{"compound": "V3O3(PO4)", "space_group": "R3m", "method": "GW (G₀W₀@r2SCAN)", "calculated minimum vertical gap between the valence and conduction bands [eV]": 1.70, "calculated band gap with SOC [eV]": 1.60, "separation of the spin-resolved valence band edges Ev↑ and Ev↓ [eV]": 3.83, "energy separation between the spin-up and spin-down conduction band minima [eV]": 0.99, "QP renormalization factor Z_VBM": 0.64, "quasiparticle weight at the conduction band minimum": 0.64}